DFT results

Within HSE06, Hg on Ti's site in tetragonal SrTiO3 (space group I4/mcm) (charge -1, spin 1/2, about C1 symmetry) (remark: this charge is never the stable one; some of the distortion may be the host's own) is found to have a total spin population on the Hg atoms of 0.27 electrons, a total spin population on the O atoms of 0.70 electrons, a total spin population on the Sr atoms of -0.01 electrons and a total spin population on the Ti atoms of 0.04 electrons.